Computed values

When tetragonal CaMgIn (I4/mmm) is calculated with r2SCAN, the nearest neighbours (Mg–In) is 2.99 Å and the nearest neighbours (Ca–In) is 3.36 Å.
We ran r2SCAN on monoclinic BaSr6Ca2 (C2/m) and found that its nearest neighbours (Ca–Ca) is 4.15 Å, its nearest neighbours (Sr–Sr) is 4.18 Å, its nearest neighbours (Sr–Ca) is 4.20 Å and its nearest neighbours (Ba–Sr) is 4.23 Å.
When orthorhombic TlAg5Te4 (Immm) is calculated with r²SCAN+rVV10, the nearest neighbours (Ag–Te) is 2.77 Å and the nearest neighbours (Tl–Te) is 3.24 Å.
We ran r2SCAN on CrFe2Pt (I-4m2) and found that its nearest neighbours (Cr–Fe) is 2.64 Å and its nearest neighbours (Fe–Pt) is 2.64 Å.
When C4H2N2O4 (P212121) is calculated with r²SCAN+rVV10, the nearest neighbours (H–N) is 1.02 Å and the nearest neighbours (C–O) is 1.20 Å.
We ran r²SCAN+U on SrFeF5 (Immm) and found that its nearest neighbours (Fe–F) is 1.89 Å and its nearest neighbours (Sr–F) is 2.37 Å.
When Lu2CrH6 (Fm-3m) is calculated with r2SCAN, the nearest neighbours (Cr–H) is 1.70 Å and the nearest neighbours (Lu–H) is 2.40 Å.
When hexagonal Tm5Tl3 (P6_3/mcm) is calculated with r2SCAN, the nearest neighbours (Tm–Tl) is 3.09 Å.
When monoclinic CH7N3O4S (P2_1/c) is calculated with r²SCAN+rVV10, the nearest neighbours (H–N) is 1.01 Å, the nearest neighbours (H–O) is 1.01 Å, the nearest neighbours (C–N) is 1.33 Å and the nearest neighbours (O–S) is 1.45 Å.
We ran r2SCAN on cubic TaFeCoGa (F-43m) and found that its nearest neighbours (Co–Ga) is 2.57 Å, its nearest neighbours (Fe–Ga) is 2.57 Å and its nearest neighbours (Ta–Fe) is 2.57 Å.
We ran r²SCAN+rVV10 on NH4InBr4 (I41/a) and found that its nearest neighbours (N–H) is 1.03 Å, its nearest neighbours (H–Br) is 2.49 Å and its nearest neighbours (In–Br) is 2.53 Å.
When orthorhombic Ti2Ta3Al3 (Pmmm) is calculated with r2SCAN, the nearest neighbours (Al–Al) is 2.82 Å, the nearest neighbours (Ta–Al) is 2.82 Å and the nearest neighbours (Ti–Ta) is 2.82 Å.
When Cs2MgSnBr6 (Fm-3m) is calculated with r²SCAN+rVV10, the nearest neighbours (Mg–Br) is 2.66 Å, the nearest neighbours (Sn–Br) is 2.91 Å and the nearest neighbours (Cs–Br) is 3.94 Å.
When rhombohedral RbAuCl2 (R-3m) is calculated with r²SCAN+rVV10, the nearest neighbours (Au–Cl) is 2.27 Å and the nearest neighbours (Rb–Cl) is 3.25 Å.
When tetragonal Y2Ir5SnSi2 (P4/mbm) is calculated with r2SCAN, the nearest neighbours (Ir–Si) is 2.43 Å, the nearest neighbours (Y–Si) is 2.77 Å and the nearest neighbours (Ir–Sn) is 2.84 Å.
We ran r²SCAN+rVV10 on orthorhombic CS2 (Cmce) and found that its nearest neighbours (C–S) is 1.55 Å.
We ran r²SCAN+U on monoclinic KGdCuO3 (C2/m) and found that its nearest neighbours (Cu–O) is 1.92 Å, its nearest neighbours (Gd–O) is 2.30 Å and its nearest neighbours (K–O) is 2.65 Å.
We ran r2SCAN on Pb2Te2O7 (Cm) and found that its nearest neighbours (Te–O) is 1.85 Å and its nearest neighbours (Pb–O) is 2.44 Å.
When tetragonal Ni12CuSb3 (P4/mmm) is calculated with r2SCAN, the nearest neighbours (Ni–Cu) is 2.46 Å, the nearest neighbours (Ni–Ni) is 2.46 Å and the nearest neighbours (Ni–Sb) is 2.56 Å.
We ran r2SCAN on rhombohedral Sc4Ir2PdZn (R-3m) and found that its nearest neighbours (Sc–Ir) is 2.80 Å, its nearest neighbours (Sc–Pd) is 2.81 Å and its nearest neighbours (Sc–Zn) is 2.82 Å.
When orthorhombic Y2Co5Si4 (Fmmm) is calculated with r2SCAN, the nearest neighbours (Co–Si) is 2.20 Å and the nearest neighbours (Y–Si) is 3.00 Å.
We ran r2SCAN on tetragonal CaZn2In2 (I4/mmm) and found that its nearest neighbours (Zn–Zn) is 2.39 Å, its nearest neighbours (Zn–In) is 2.79 Å and its nearest neighbours (Ca–Zn) is 3.31 Å.
When monoclinic K3AcSc2Te6 (C2/m) is calculated with r²SCAN+rVV10, the nearest neighbours (Sc–Te) is 2.98 Å, the nearest neighbours (Ac–Te) is 3.27 Å and the nearest neighbours (K–Te) is 3.35 Å.
When tetragonal CaEuH2I2 (P4mm) is calculated with r²SCAN+rVV10, the nearest neighbours (Ca–H) is 2.37 Å, the nearest neighbours (Eu–H) is 2.41 Å, the nearest neighbours (Ca–I) is 3.26 Å and the nearest neighbours (Eu–I) is 3.30 Å.
We ran r2SCAN on tetragonal GdCo2SiP (I4mm) and found that its nearest neighbours (Co–P) is 2.23 Å, its nearest neighbours (Co–Si) is 2.26 Å and its nearest neighbours (Gd–P) is 3.02 Å.
When Rb2NaCrI6 (C2/m) is calculated with r²SCAN+U+rVV10, the nearest neighbours (Cr–I) is 2.77 Å, the nearest neighbours (Na–I) is 3.10 Å and the nearest neighbours (Rb–I) is 3.67 Å.
When trigonal HfTiSnC (P-3m1) is calculated with r2SCAN, the nearest neighbours (Ti–C) is 2.17 Å, the nearest neighbours (Hf–C) is 2.26 Å and the nearest neighbours (Ti–Sn) is 2.96 Å.
When cubic Pb2MgReO6 (Fm-3m) is calculated with r2SCAN, the nearest neighbours (Re–O) is 1.91 Å, the nearest neighbours (Mg–O) is 2.06 Å and the nearest neighbours (Pb–O) is 2.81 Å.
We ran r²SCAN+rVV10 on monoclinic Na3Ho2ScSe6 (C2/m) and found that its nearest neighbours (Sc–Se) is 2.74 Å, its nearest neighbours (Ho–Se) is 2.83 Å and its nearest neighbours (Na–Se) is 2.95 Å.
We ran r2SCAN on tetragonal ZrPdAu (I4mm) and found that its nearest neighbours (Pd–Au) is 2.85 Å and its nearest neighbours (Zr–Pd) is 2.85 Å.
We ran r2SCAN on hexagonal YMg14Ga (P-6m2) and found that its nearest neighbours (Mg–Ga) is 3.06 Å, its nearest neighbours (Mg–Mg) is 3.08 Å and its nearest neighbours (Y–Mg) is 3.21 Å.
When HgCr2O4 (Fd-3m) is calculated with r²SCAN+U, the nearest neighbours (Cr–O) is 2.01 Å and the nearest neighbours (Hg–O) is 2.20 Å.